Calculated properties

Sr3Au4In2Ga2 (space group P-3m1, trigonal) was studied in r²SCAN, where its mean atoms-in-molecules (AIM) basin volume for Sr equals 19.2 Å3, its mean atoms-in-molecules (AIM) basin volume for Au equals 32.7 Å3, its mean atoms-in-molecules (AIM) basin volume for In equals 24.6 Å3 and its mean atoms-in-molecules (AIM) basin volume for Ga equals 22.9 Å3.